Within GGA-PBEsol, rhombohedral Be5Cd3Se4Te4 in R3m (remark: doubtful: the gap is so narrow that the bands may be inverted) is found to have a hole eff. mass (directional harmonic avg.) of 0.333 m₀.

rhombohedral TiHf3O8 in R-3m was studied in HSE06, where its lattice parameter a equals 3.525 Å, its c-axis lattice parameter equals 34.17 Å, its D_calc equals 9.641 g/cm3, its ⟨d_NN⟩ equals 2.118 Å, its minimum distance from O to its nearest neighbors equals 2.022 Å and its d_max from O to its first coordination shell equals 2.473 Å.

trigonal In4SeS in P-3m1 was studied in PET-MAD-S 1.6 (machine-learned potential) (remark: doubtful: it includes the strain energy of another functional's geometry), where its formation energy per atom equals -0.4 eV/atom.

kesterite SnZnCu2Se4 in I-4 (-1% strain applied along the [100] axis) was studied in vdW-DF2, where its theoretical electronic band gap equals 0.0 eV. As measured, unstrained SnZnCu2Se4 (kesterite, I-4) has a band gap of 1.0 eV (approximate value).

Within r²SCAN, Ca3ScAu4 in P4/mmm (-1.5% biaxial strain in the (001) plane) is found to have a volume of 22 Å^3/atom.

Within HSE06, tetragonal TaNb4C5 in I4/m (same cell size and shape as Hf4TaC5) is found to have a near-Fermi-level density of states (DOS, window half-width ≈ 0.2 eV) of 0.325 states/eV per atom.

Within optPBE-vdW, rhombohedral SnAlCo4Mn2 in R-3m is found to have a net magnetic moment μ of 1.1 Bohr magnetons per atom.

Within HSE06, Zr3TaSb2As2 in P-6m2 is found to have a theoretical electronic band gap of 0.0 eV.